DFT results

r2SCAN gives orthorhombic SrTaO$_2$N (Ima2, no. 46) (remark: signs depend on the cell's orientation) a SHG tensor component d$_{33}$ of -9.40 pm/V, a SHG tensor component d$_{31}$ of 4.89 pm/V and a SHG tensor component d$_{32}$ of -3.65 pm/V.

r2SCAN gives rhombohedral Mg$_2$ScSbO$_6$ (R3, no. 146) (remark: signs depend on the cell's orientation) a SHG tensor component d$_{33}$ of -4.22 pm/V, a SHG tensor component d$_{22}$ of 2.01 pm/V, a SHG tensor component d$_{31}$ of 0.98 pm/V and a SHG tensor component d$_{11}$ of -0.61 pm/V.

r2SCAN predicts that Ag2O3 (Fdd2) (remark: signs depend on the cell's orientation) has a SHG tensor component d$_{33}$ of 98.7 pm/V, a SHG tensor component d$_{31}$ of 79.3 pm/V and a SHG tensor component d$_{32}$ of -36.7 pm/V.

r2SCAN gives monoclinic Ba$_3$SrMg$_2$Si$_4$O$_{14}$ (Cm, no. 8) (remark: signs depend on the cell's orientation) a SHG tensor component d$_{12}$ of 0.20 pm/V, a SHG tensor component d$_{11}$ of -0.16 pm/V, a SHG tensor component d$_{32}$ of -0.14 pm/V, a SHG tensor component d$_{31}$ of 0.11 pm/V, a SHG tensor component d$_{13}$ of 0.10 pm/V and a SHG tensor component d$_{33}$ of 0.00 pm/V.